DFT results

formula & case & functional & remark & ¹¹⁵In NMR quadrupolar coupling parameter C_Q [MHz] & quadrupolar asymmetry parameter ηQ \\
\hline
low-density non-crystalline InGaZnO4 (mass density 5.53 g/cm³) & In atom (bonded to 5 O; to 6 O without the defect; 3.65 Å from the defect) at an O vacancy (charge 0; the missing O was bonded to 2 In and 2 Zn; nearest metals In at 1.6 Å, In at 1.9 Å, Zn at 2.4 Å, Zn at 3.1 Å and Ga at 3.6 Å) & DFT (r2SCAN) & such values missed their lab check, which had only other elements; a learned potential made the glass & -316 & 0.69 \\